Calculated properties

Q: What does r2SCAN give for the (331) Heusler alloy Ru2TiGe surface?
A: The E_vac − E_F is 4.28 eV.

Q: What does r2SCAN's bands fitted to HSE06's (with spin-orbit coupling) give for LiAuGa2Te4 (space group I-4)?
A: The electronic band gap used (HSE06 hybrid functional, spin-orbit effects included) is 1.29 eV.